Q: What does r2SCAN+rVV10 give for a substrate-free Hf₀.₅Zr₀.₅O₂ film with a thickness of 8 cation layers, cut parallel to the (011) plane of the polar Pca21 crystal (polar axis c, Hf and Zr in alternate planes, 1×2 cell, with 3 × (OH⁻ added on the positive face and H⁺ added on the negative face) per 75 Å² cell) (remark: not checked against measurements; it may have no barrier to the lower form; only metastable)?
A: The cation sublattice layer spacing L7–L8 (L1 at the positive face of the polarization P) is 1.661 Å.